formula; space group; case; functional; result
A15 V₃Au; Pm3̄n; lutetium on the gold site, 25% Lu-doped; hybrid DFT (HSE06); density of states within about 0.4 eV of the Fermi level 0.804 states/eV per atom
hexagonal SrCuBi; P6₃/mmc; -; r2SCAN+D3(BJ)-ATM+SOC; volume 27.1 Å³ per atom
YGa3; Pm-3m; (111) surface, 14.6 Å film; DFT (r2SCAN); density of states within about 0.2 eV of the Fermi level 0.332 states/eV per atom
monoclinic MgPbSSe; P2/m; -; DFT (PBEsol); volume 23.0 Å³ per atom